First-principles data

Calculations on TlScTe2 (thallium scandium telluride) in P4/mmm, tetragonal with GGA-PBE yield a mean atomic volume of 28.3 Å3/atom.